crystal & symmetry & method & remark & mixing enthalpy with respect to P2 TiSiO4 and P2 HfSiO4 [meV per atom] \\
\hline
triclinic Hf1 O12 Si3 Ti2 & P1, triclinic & GGA-PBE & doubtful: it includes the strain energy of another functional's geometry & -1.351 \\